Calculated properties

HSE06 predicts that the (100) surface of LaVO4 (space group P4/nbm) (8.6 Å film) has a surface energy γ of 0.41 J m⁻².
r2SCAN gives an As atom occupying a S lattice site (AsS) (site 1 of 3) in ordered GeS₀.₅Se₀.₅ (space group P3m1, #156) (1-in-12 replacement) (remark: doubtful: it includes the strain energy of another functional's geometry) a substitutional energy of 0.62 eV.